CrCoP2 in Pmn21; r²SCAN + SOC; Cr orbital moment for magnetization along the a axis: 0.003 μB; orbital magnetic moment of chromium with spins along c: 0.002 μB
orthorhombic VCa₂NaF₈ in Cmmm, no. 65; r²SCAN + SOC; μ_orb of V (spins ∥ b): -0.040 μB
monoclinic Ir₂FeGe₄ in C2/m, no. 12; r²SCAN + SOC; μ_orb of Ir (spins ∥ b): 0.019 μB; Fe orbital moment for magnetization along [0.07 0 1]: 0.090 μB; Ir orbital moment for magnetization along [0.07 0 1]: 0.021 μB
MnScInF6 in P312; r²SCAN + SOC; orbital magnetic moment of manganese with spins along c: 0.002 μB; Mn orbital moment for magnetization along [1 1̄ 0]: 0.002 μB
tetragonal IrMoV₂ in P4/mmm, no. 123; r²SCAN + SOC; orbital magnetic moment of molybdenum with spins along c: 0.007 μB
La2MnFe2 in C2/m; r²SCAN + SOC; μ_orb of La (spins ∥ b): -0.014 μB; μ_orb of Mn (spins ∥ b): -0.011 μB; μ_orb of Fe (spins ∥ b): 0.045 μB; La orbital moment for magnetization along [1 0 0.89]: -0.008 μB; Mn orbital moment for magnetization along [1 0 0.89]: 0.002 μB; Fe orbital moment for magnetization along [1 0 0.89]: 0.045 μB
orthorhombic CrGeON in Pmc2₁, no. 26; r²SCAN + SOC; μ_orb of Cr (spins ∥ b): -0.007 μB; Cr orbital moment for magnetization along the a axis: -0.011 μB
orthorhombic Pt₂Ni₃La in Cmmm, no. 65; r²SCAN + SOC; orbital magnetic moment of lanthanum with spins along c: -0.009 μB; orbital magnetic moment of platinum with spins along c: 0.043 μB; μ_orb of La (spins ∥ b): -0.007 μB; μ_orb of Pt (spins ∥ b): 0.047 μB